Calculated properties

aqueous [Ge(C₂O₄)₃]²⁻ ion, octahedral, singlet, ligand bound by 6 carboxyl O; ligand, in any protonation state: oxalate / ωB97M-V/SMD//B3LYP-D4 with no outer waters / lowest Ge–O(carboxyl) Wiberg bond index 0.50 / highest Wiberg bond index for coordination of the ligand's carboxyl oxygen to germanium 0.51